First-principles data

compound	space group	theory	calculated widest gap in the density of states around E$_F$ [eV]	calculated electronic gap between occupied and empty levels [eV]	experimental value
quartz (SiO$_2$)	P3$_2$21, #154	TASK	8.799	8.799	band gap = 9.0 eV (quartz, approximate)